Computed values

Q: What does Stillinger-Weber (force field) give for Cd3 S4 Zn1 (space group Pm, no. 6) (+1% biaxial strain in (001), no Poisson relaxation)?
A: The energy relative to the unstrained cell is 2.359 meV/atom and the mean in-plane stress, positive in tension is 1.583 GPa.